Formula & Symmetry & System & Functional & Remark & Result \\
\hline
NiSi & Pnma & free-standing 1.11 nm thick (001) film, 16 atomic layers, both faces Si-terminated and cut 0.59 Å above the next Ni layer, with 5.9 O atoms/nm² adsorbed in an ordered layer on the top face & PBEsol on rescaled r2SCAN geometries & not checked against measurements & adsorption energy per O atom relative to ½ O2 (negative = bound, no ZPE) -2.99 eV \\
subsurface interstitial H under the Pd(111) surface & - & the most weakly bound atom of an adsorbed layer of 10.1 H atoms/nm² (6 per cell), with the others left on the surface, most stable site up to 2.15 Å deep & rev-vdW-DF2 & - & H local vibrational mode (LVM) frequency, lowest of three, host frozen 470 cm-1; middle of the three vibrational frequencies of H (host atoms fixed) 618 cm-1; highest of the three H normal-mode frequencies in a rigid host 632 cm-1 \\